GGA-PBEsol gives CuZnHgBS4 (I-4, tetragonal) (remark: without LO-TO splitting) an ω_max(Γ) of 644 cm-1.

HSE03 predicts that Mn2CoSn intermetallic (F-43m, cubic) has an atomic volume of 15 Å3/atom.

r2SCAN meta-GGA predicts that AlTiTa intermetallic (P4/nmm, tetragonal) has a near-Fermi-level density of states (DOS, window half-width ≈ 0.2 eV) of 0.919 states/eV per atom, an unscreened plasma energy averaged over polarisation directions of 4.727 eV, an unscreened plasma energy in the basal plane of 5.586 eV, a c-axis Drude plasma frequency of 2.154 eV, a direction-averaged ρλ of 9.311 10⁻¹⁶ Ω m² and a resistivity–mean free path product in the basal plane of 6.669 10⁻¹⁶ Ω m².

vdW-DF2 predicts that PbAg2Se2 (P-3m1) has a modulus of rigidity (Hill average) of 12.63 GPa, a Young's modulus (Voigt–Reuss–Hill average) of 34.39 GPa, a C11 of 57.77 GPa, a C12 of 31.47 GPa and a C13 of 32.75 GPa.

WC predicts that NbCrN (P4/nmm) (+4.5% shear strain between [100] and [001]) has a near-Fermi-level density of states (DOS, window half-width ≈ 0.2 eV) of 0.386 states/eV per atom.

OFR2 gives CoPtW2P4 (cobalt platinum tungsten phosphide) (P-3m1, trigonal) an atomic volume of 14 Å3/atom.

MACE-MPA-0 (machine-learned potential) gives Mg2ZnCdTe4 (I-4) a ΔEf of -0.7 eV atom⁻¹.

GGA-PBEsol predicts that CsRbSn2F6 (Amm2) has a directionally averaged hole effective mass (harmonic mean) of 0.745 m₀, a modulus of rigidity (Hill average) of 6.13 GPa, a Young's modulus (Voigt–Reuss–Hill average) of 16.25 GPa, a ν (Hill average) of 0.325 and a polycrystalline P-wave velocity of 2.373 km s⁻¹.